Calculated properties

- RuAgF<sub>6</sub> [#148], neutral ruthenium monovacancy (VRu), supercell of 32 atoms: r²SCAN net spin moment of the cell 8.001 μB, largest spin moment on one atom 2.072 μB
- Cs<sub>2</sub>UO<sub>2</sub>Cl<sub>4</sub> [#12], neutral cesium monovacancy (VCs), supercell of 36 atoms: N12 net spin moment of the cell 0.995 μB, largest spin moment on one atom 0.067 μB